Computed values

HSE06-D3(BJ)//r²SCAN+rVV10 gives the etch step (*O)2Si(OH)2 + HCOOH(g) → (*O)Si(OCHO)(OH)2 + *OH (HCOOH breaking the Si-O back bond) on α-quartz SiO2(0001) with a silanol number of 9.7 OH/nm² (all geminal) (computational cell spanning 1.44 nm² in the surface plane) a computed band gap of the thin slab before the reaction step, including surface states of 7.64 eV, an E_HOMO − E_vac of the slab before reaction of -9.30 eV, a slab LUMO energy vs. vacuum before the reaction step of -1.66 eV, a computed electronic gap of the thin slab model at the TS geometry, counting surface states of 6.98 eV and a computed band gap of the thin slab with adsorbed products, including surface states of 7.35 eV. ωB97M-V//ωB97X-D3(BJ) gives the SnCl2⁻ + H2O channel of dissociative attachment to SnCl2(OH2) in the gas phase (remark: not checked against measurements) a thermodynamic energy threshold E_thr at 0 K of -0.94 eV. HSE06 on r²SCAN+rVV10 geometries predicts that 2H-MoS2 (P63/mmc) with Re on 12.5% of the Mo sites (2.3×10²¹ cm⁻³) (bulk layered crystal, periodic array of neutral dopants, at the undoped r2SCAN+rVV10 lattice, no spin-orbit coupling) (remark: this method missed its lab check; the sampled k-points may miss some valleys) has a m*e,opt of the undoped host at matched carrier density with jellium compensation of 0.768 mₑ and an unscreened plasma frequency of the undoped host with the same number of electrons in a jellium background of 2.03 eV. ωB97M-V//ωB97X-D3(BJ) predicts that the reaction AlH2(SH)(g) + e⁻ → AlH2(g) + SH⁻(g) (remark: not checked against measurements) has a thermodynamic energy threshold E_thr at 0 K of 1.92 eV. RPBE//rev-vdW-DF2 predicts that Al(N(CH3)2)2F adsorbed on Al-terminated Al3Ta(110) (remark: the same calculation in rev-vdW-DF2 missed its lab check on binding energies) has a harmonic Gibbs free energy of adsorption at 10 Pa and 200 °C of -0.07 eV, a harmonic Gibbs free energy of adsorption at 10 Pa and 300 °C of 0.25 eV and a harmonic Gibbs free energy of adsorption at 10 Pa and 400 °C of 0.56 eV. r2SCAN gives the recoil ejection of Br from the surface of Si(111):H (1 H per top Si) after H → Br exchange at 2.6 sites/nm² (T = 0 K, cell area A = 1.15 nm², outward recoil ⊥ surface, outermost Br bound to 1 surface Si) (remark: Bader's method divides the host's own bonds unreliably) a mean Bader charge on the bonded Si neighbors before the kick of 0.45 e. r2SCAN predicts that the bcc W(110) / 2 atomic planes of rock-salt TiN(001) / bcc W(110) junction (listed from the bottom up, matched at 15:12:15 surface cells, strained by up to 2.2%, each crystal's close-packed rows turned from the last one's by 8° then 8°) (remark: an idealized interface) has an interlayer spacing between the TiN and the upper W of 2.12 Å, a shortest N–W interatomic distance at the upper W/TiN interface of 2.10 Å and a shortest Ti–W interatomic distance at the upper W/TiN interface of 2.65 Å. r²SCAN on HSE06 geometries gives a vacancy of O in cubic Y2O3 [Ia-3] (charge -1, spin 1/2, about C1 symmetry) a total spin-up minus spin-down population of the O atoms of 0.38 electrons and a total spin-up minus spin-down population of the Y atoms of 0.62 electrons. PBE0-D3(BJ)//ωB97X-D3(BJ) predicts that dissociative ionization of gas-phase ZrFCl2 by electron impact to give ZrCl2⁺ + F + 2e⁻ (remark: not checked against measurements) has a thermodynamic energy threshold E_thr at 0 K of 13.90 eV. PBEsol predicts that wurtzite Al0.75Sc0.25N with B on 8.33% of the cation sites ((0001) film at -1% biaxial strain, one quasi-random Al32Sc12B4N48 cell) (remark: not checked against measurements) has a piezoelectrically stiffened longitudinal sound velocity along the c axis of 9.20 km s⁻¹. r²SCAN+rVV10 predicts that the band of the Ga-O stretch of OH bonded to Ga (mixed with the motion of the slab's own bonds; 6 modes per cell) on GaAs(110), with one OH on each top Ga and one H on each top As (1.4 nm² cell) has an average length of the bonds undergoing the stretching vibration of 1.822 Å and a Cartesian spring constant between the bonded atoms along the internuclear axis of 17.2 eV/Å². TASK on r²SCAN+rVV10 geometries gives a shorted capacitor of polar (Pca21) ZrO2 (001) between Ta-ended TaC(111) electrodes (8 cation planes thick, rock-salt TaC strained to fit the film, abrupt single-domain model, polarization counted from cubic fluorite) (remark: the same calculation in r2SCAN+rVV10 missed its lab check; includes any change in the interface's bonding) a change in the interfacial barrier EC − EF on ferroelectric switching (P away from minus toward the electrode) of -0.64 eV. DD-PBE0 on HSE06 geometries gives interstitial Al in wurtzite AlN [P63mc] (charge +2, spin 1/2, about C3v symmetry, nucleus: Al with 3 N at 1.83 Å and 6 Al at 2.41 Å, part of the defect and with the most spin) (remark: this charge is never the stable one; the isotropic part lacks core polarization) an isotropic component of the aluminum-27 hyperfine interaction of 1028 MHz and a ²⁷Al anisotropic hyperfine constant b (A∥ = a + 2b) of 48.3 MHz. r²SCAN+rVV10 on rev-vdW-DF2 geometries predicts that an ordered monolayer of the carboxylic acid C13H23F3O2 (R-COOH → RCOO* + H*, R = 12,12,12-trifluorododecyl, H* on a surface anion) on unmodified HfO2(-111) in the monoclinic phase (remark: not checked against measurements; a small difference, which magnifies errors) has a ΔE per added molecule (2.29 → 4.58 molecules/nm², ΔE < 0 favorable) of -2.4 eV. ωB97M-V without VV10//ωB97X-D3(BJ) predicts that gaseous ScCl2I (name: dichloroiodoscandium) has a dipole moment of 0.06 D. rev-vdW-DF2 gives the reaction Ru(C2H5)Cp(CO)2(g) + 16 N2O(g) → Ru(s) + 9 CO2(g) + 5 H2(g) + 16 N2(g) (remark: this method missed its lab check, putting depositions too far uphill) a ΔE_elec of reaction of -36.58 eV, a Gibbs free energy of reaction at 200 °C and 1 bar partial pressure of each gas of -46.62 eV, a Gibbs free energy of reaction at 300 °C and 1 bar partial pressure of each gas of -48.38 eV and a Gibbs free energy of reaction at 400 °C and 1 bar partial pressure of each gas of -50.19 eV. r²SCAN+rVV10 gives the reaction Si-CH3 + NH3 → Si-NH2 + CH4 of one molecule with one Si-CH3 bond in organosilicate glass (SiCOH) with one methyl group to three Si (modelled as Si30C10O55H30) (at one 1.83 Å bond picked as typical, with the attacked Si bonded to 3 O and 1 C, and the leaving C to 3 H and 1 Si at angles of 109°, 111° and 112° to the bond) (remark: this method missed its lab check on reaction energies; the glass is a bond-switching model) an overall reaction energy from the separated molecule and glass to the reacted glass and gaseous by-product (negative if exothermic) of -0.68 eV. HSE06 gives orthorhombic La-Pt-Al compound LaPtAl [Pnma, No. 62] (geometry optimized at the r²SCAN level, axis convention b < a < c) a ρλ along the a axis at constant λ of 28.8 ×10⁻¹⁶ Ω m², a resistivity–mean free path product for transport along b, constant-λ approximation of 28.3 ×10⁻¹⁶ Ω m², a ρλ along the c axis at constant λ of 44.7 ×10⁻¹⁶ Ω m² and a resistivity times electron mean free path (same λ for all states, from the directional mean of the conductivity) of 32.5 ×10⁻¹⁶ Ω m². r2SCAN gives a Ga atom (neighbours O at 1.83, 1.85 and 1.90 Å; nearest metal Ga at 3.12 Å; 1.83 Å from the defect) with the most spin in its sphere at an O vacancy (charge +1; the missing O was bonded to 1 Ga and 3 Zn; nearest metals Ga at 1.8 Å, Zn at 2.1 Å, Zn at 2.9 Å, Zn at 3.1 Å and Ga at 3.3 Å) in amorphous InGaZnO4 (cooled at 3 K/ps) (remark: a learned potential made the glass; it may ionize in a larger cell; this form is never the stable one in HSE06) a s-orbital spin population in the atom's PAW sphere of 0.115 electrons, a p-electron spin moment of the atom within its PAW sphere of 0.115 electrons and a d contribution to the atomic spin moment inside the PAW sphere of 0.000 electrons. HSE06 ΔSCF on r²SCAN geometries predicts that a Zn atom (neighbours O at 1.92, 1.94, 2.04 and 2.13 Å; nearest metal Ga at 3.02 Å) in amorphous In-Ga-Zn oxide (In:Ga:Zn = 3:2:1) (defect-free, quenched sample 2) (remark: not checked against measurements; a learned potential made the glass) has a ΔEB(Zn 2p) with respect to the pristine-film Zn average of 0.25 eV. r²SCAN+rVV10 gives coherently strained Pd on Nb(100) (3 ML coverage) a work function (WF) of 4.49 eV, a min. distance, first deposited layer to substrate niobium atoms of 2.68 Å, an atoms-in-molecules (AIM) charge per atom of the first layer of -0.64 e, an absolute value of the Hirshfeld-projected spin moment per atom, top layer of 0.00 μ_B and an εd − EF (top layer) of -1.53 eV. HSE06 gives Na substituting for Mg adjacent to F substituting for O in magnesium oxide (MgO) (charge-state-specific ground-state geometry) (remark: not checked against measurements) a ΔE^f (q = 0, hydrostatic, ΔV/V0 = -1.5%) of 88 meV, a ΔE^f (q = 0, hydrostatic, ΔV/V0 = +1.5%) of -89 meV, a ΔEf at -2% biaxial strain in the (001) plane, lowest-energy defect orientation, q = 0 of 136 meV, a ΔEf at +2% biaxial strain in the (001) plane, lowest-energy defect orientation, q = 0 of -208 meV, an E_form(ε = -1%) − E_form(ε = 0), uniaxial σ ∥ [110], q = 0, lowest-energy orientation of 31 meV and an E_form(ε = +1%) − E_form(ε = 0), uniaxial σ ∥ [110], q = 0, lowest-energy orientation of -52 meV. r2SCAN gives an In atom (neighbours O at 2.08, 2.10, 2.12, 2.17 and 2.18 Å; nearest metal In at 3.09 Å; 4.69 Å from the defect) at an O vacancy (charge +1; the missing O was bonded to 4 Zn; nearest metals Zn at 1.8 Å, Zn at 1.8 Å, Zn at 1.9 Å, Zn at 2.1 Å and Ga at 3.4 Å) in amorphous In-Ga-Zn-O (In:Ga:Zn = 5:1:6) (remark: not checked against measurements; a learned potential made the glass; it may ionize in a larger cell; this method's Ga and In couplings were 30 to 70% too small in two measured radicals; the isotropic part lacks core polarization; this form is never the stable one in HSE06) an isotropic hyperfine interaction with the indium-115 nucleus of 122 MHz, a ¹¹⁵In hyperfine coupling tensor principal component (smallest in magnitude) of 118 MHz, a principal ¹¹⁵In hyperfine coupling constant of intermediate magnitude of 119 MHz and an A_max(¹¹⁵In) (hyperfine principal value of largest magnitude) of 128 MHz. r2SCAN predicts that migration of the Cu interstitial in hexagonal niobium boride (NbB2) [P6/mmm, No. 191] has a Bader charge on Cu at the saddle point of -0.22 e, a μ(Cu) at the transition state of 0.0 μ_B, a relaxation volume at the saddle point of 18.3 Å³, a d_min(Cu-B) at the TS of 1.89 Å and a d_min(Cu-Nb) at the TS of 2.16 Å. r2SCAN gives an O atom (bonded to 3 In and 1 Zn; 3.16 Å from the defect) at interstitial H (charge -1; as H on metal; nearest metals In at 2.0 Å, In at 2.0 Å, Zn at 2.8 Å, In at 2.9 Å and In at 3.8 Å) in amorphous ternary oxide containing indium and zinc in a mole ratio of 1 to 1 (remark: not checked against measurements; a learned potential made the glass; usually not the lowest form at this charge; without the cell's charged background, about 0.2 eV higher per unit of positive charge; with the core hole its sign may differ) an initial-state oxygen 1s core-electron binding energy minus its mean value in the film without defects of -0.16 eV and a change in the atom's initial-state O 1s binding energy on introducing the defect of 0.03 eV. a collision-limit estimate on ωB97M-V//PBE0-D3(BJ) gives the gas-phase reaction [SiCl2]2 → 2 SiCl2 (remark: not checked against measurements) an upper limit of log10 k∞ (k∞ in s⁻¹) at 200 °C of 9.3, an upper limit of log10 k∞ (k∞ in s⁻¹) at 300 °C of 10.8 and an upper limit of log10 k∞ (k∞ in s⁻¹) at 400 °C of 11.8. B3LYP-D4/C-PCM gives the first intermediate species in the mechanism by which H2PO4⁻ splits the Si–O linkage of SiF3–OSiH3 (a molecular cluster model of SiO2) in water (3 further explicit waters, etchant at 1 mol/L, associative path; at this point: adduct) a length of the Si–O bond to the leaving group of 1.642 Å. LAK + Boltzmann transport with a constant relaxation time predicts that hexagonal lutetium iridium boride (LuIr3B2) [P6/mmm, No. 191] (r2SCAN-optimized geometry) (remark: the same calculation in r2SCAN missed its lab check on Hall coefficients for a constant mean free path; the mean Hall coefficient's sign depends on the scattering that is assumed; so anisotropic that a polycrystal's value can lie far from the mean) has a weak-field ordinary Hall coefficient at 295 K with the magnetic field along the a axis of 3.17 ×10⁻¹⁰ m³/C, an ordinary part of the weak-field Hall coefficient at 295 K for H//c (RH < 0 if electron-like) of -4.98 ×10⁻¹⁰ m³/C and a direction-averaged ordinary low-field Hall coefficient RH at 295 K (negative for electrons) of 0.456 ×10⁻¹⁰ m³/C. r2SCAN gives S substituting for Al at the Σ3 (112)[1-10] symmetric tilt grain boundary in CsCl-type NiAl (substituting on the most open Al site, one solute atom per 0.80 nm²) (remark: not checked against measurements) a segregation energy relative to a substitutional site in bulk NiAl (negative = favorable segregation) of -0.38 eV. r²SCAN ΔSCF predicts that the nearest metal to an H on metal at an O vacancy holding two H (charge +2) in amorphous In-Ga-Zn-O (In:Ga:Zn = 1:1:2) (remark: not checked against measurements; a learned potential made the glass; without the cell's charged background, about 0.2 eV higher per unit of positive charge; some sites include a lasting rearrangement of the glass) has a ΔEB(Zn 2p) relative to the Zn average in the defect-free film (mean of 4 sites where the atom is Zn) of 0.38 eV, a Zn 2p BE shift vs. the defect-free film's Zn mean (lowest of 4 Zn sites) of 0.01 eV and a XPS binding-energy shift of Zn 2p from the zinc average in the defect-free film (highest value among 4 sites where the probed atom is Zn) of 0.59 eV. HSE06 gives Pt5TlSi [P4/mmm] (r2SCAN structure) a G/A (ballistic) across (001) of 0.408 ×10¹⁵ S/m², a G/A (ballistic) across (100) of 0.539 ×10¹⁵ S/m², a G/A (ballistic) across (110) of 0.533 ×10¹⁵ S/m², a G/A (ballistic) across (101) of 0.523 ×10¹⁵ S/m² and a G/A (ballistic) across (111) of 0.532 ×10¹⁵ S/m². PBEsol ΔSCF on r²SCAN+rVV10 geometries predicts that a Cl atom (bonded to Al of the surface) of reacted SiHCl3 (split into Cl2H2OSi (with OH from the slab, with no bond to the surface) and Cl (on Al)) on OH-terminated amorphous Al2O3 (7.2 OH nm⁻²) (coverage 0.90 × 10¹⁴ cm⁻²) (remark: not checked against measurements; one small patch, and a learned potential made the glass; the surface is metastable, as it has a lower form; other products may be lower) has a Cl 2p3/2 XPS chemical shift referenced to the Cl atom bonded to Si in the free SiHCl3 molecule of -3.18 eV.